{"formula": "lanthanum cerium copper oxide (LaCeCuO4)", "sg": "P3m1, trigonal", "xc": "r2SCAN+U", "shear modulus [GPa]": 31, "Young's modulus [GPa]": 87}
{"formula": "titanium tantalum tungsten antimonide (TiTaWSb)", "sg": "Pmmm, orthorhombic", "xc": "r2SCAN", "shear modulus [GPa]": 96, "Young's modulus [GPa]": 248}
{"formula": "intermetallic W6Mo", "sg": "R-3m, rhombohedral", "xc": "r2SCAN+D4", "shear modulus [GPa]": 158, "Young's modulus [GPa]": 407}
{"formula": "intermetallic Ni2Ir2Cu", "sg": "C2/m, monoclinic", "xc": "r2SCAN+rVV10", "shear modulus [GPa]": 108, "Young's modulus [GPa]": 286}
{"formula": "ScZr4Os5", "sg": "R-3m", "xc": "r2SCAN", "shear modulus [GPa]": 108, "Young's modulus [GPa]": 277}
{"formula": "CsCu3SeS2", "sg": "P42/mmc, tetragonal", "xc": "r2SCAN", "shear modulus [GPa]": 23, "Young's modulus [GPa]": 62}
{"formula": "Nb4RuGe3", "sg": "I4/mcm", "xc": "r2SCAN", "shear modulus [GPa]": 91, "Young's modulus [GPa]": 237}
{"formula": "barium gold phosphide (Ba2AuP)", "sg": "I41/amd, tetragonal", "xc": "r2SCAN+rVV10", "shear modulus [GPa]": 14, "Young's modulus [GPa]": 37}
{"formula": "BaSrScGaO5", "sg": "C2", "xc": "r2SCAN", "shear modulus [GPa]": 61, "Young's modulus [GPa]": 156}
{"formula": "lanthanum gallium nitride (LaGaN2)", "sg": "P21/c, monoclinic", "xc": "r2SCAN", "shear modulus [GPa]": 44, "Young's modulus [GPa]": 117}
{"formula": "Li4MgZn12Al12", "sg": "I-43m", "xc": "r2SCAN", "shear modulus [GPa]": 41, "Young's modulus [GPa]": 104}
{"formula": "platinum gallium oxide (Pt2Ga2O7)", "sg": "P2/m, monoclinic", "xc": "r2SCAN", "shear modulus [GPa]": 76, "Young's modulus [GPa]": 202}
{"formula": "Mg4RhCu6P6", "sg": "Im-3m", "xc": "PBEsol", "shear modulus [GPa]": 47, "Young's modulus [GPa]": 125}
{"formula": "hafnium zirconium aluminum silicide (HfZrAl5Si)", "sg": "Pmma, orthorhombic", "xc": "r2SCAN", "shear modulus [GPa]": 81, "Young's modulus [GPa]": 195}
{"formula": "gallium beta-alumina (GaAl11O17)", "xc": "r2SCAN", "shear modulus [GPa]": 80, "Young's modulus [GPa]": 208}
{"formula": "Sr8Mn7O22", "sg": "Cmce", "xc": "r2SCAN+U", "shear modulus [GPa]": 49, "Young's modulus [GPa]": 127}
{"formula": "β-MnO2", "sg": "P42/mnm, tetragonal", "xc": "r2SCAN", "shear modulus [GPa]": 119, "Young's modulus [GPa]": 308}
{"formula": "nickel manganese nitride (NiMn5N5)", "sg": "P4/mmm, tetragonal", "xc": "PBEsol", "shear modulus [GPa]": 119, "Young's modulus [GPa]": 303}
{"formula": "intermetallic Mg3Rh4Al", "sg": "Im-3m, cubic", "xc": "r2SCAN", "shear modulus [GPa]": 83, "Young's modulus [GPa]": 210}
{"formula": "W2TeSeS2", "sg": "Pm, monoclinic", "xc": "r2SCAN+rVV10", "shear modulus [GPa]": 32, "Young's modulus [GPa]": 79}
{"formula": "Mn3CoB4", "sg": "Pm", "xc": "r2SCAN", "shear modulus [GPa]": 176, "Young's modulus [GPa]": 430}
{"formula": "MgZnCl4", "sg": "I41cd", "xc": "r2SCAN", "shear modulus [GPa]": 4, "Young's modulus [GPa]": 10}
{"formula": "cadmium vanadium oxide (CdV4O11)", "sg": "Cmcm, orthorhombic", "xc": "r2SCAN", "shear modulus [GPa]": 21, "Young's modulus [GPa]": 53}
{"formula": "manganese platinum oxide (Mn2PtO6)", "sg": "Pnnm, orthorhombic", "xc": "r2SCAN+U", "shear modulus [GPa]": 107, "Young's modulus [GPa]": 279}